formula  symmetry  theory  states at the Fermi level [per eV per atom]
ZnPd₄Y₂Si₃  P-4m2  DFT-r2SCAN  0.46
KZn13  Fm-3c  DFT-r2SCAN  0.12
Ni₇CrAs₂Te₂  I4/mmm  DFT-r2SCAN  0.92
YVRu2  P4/mmm  DFT-r2SCAN  0.65
Mn₂VNb  Fm-3m  DFT-r2SCAN  0.61
Pd₃SrAs  P4/nmm  DFT-r2SCAN  0.49
Cd₂HgMg₆  P-62m  DFT-r2SCAN  0.28
Ga₄Cu₅Sr₂  Fmmm  DFT-r2SCAN  0.38
CuNi₁₅Sb₄  P4/mmm  DFT-r2SCAN  0.52
Ag₅RuLa₆  Cmmm  DFT-r2SCAN  0.92
MgPtIn4  Cmcm  DFT-r2SCAN  0.27
AlNbTa₆  Cmmm  DFT-r2SCAN  1.02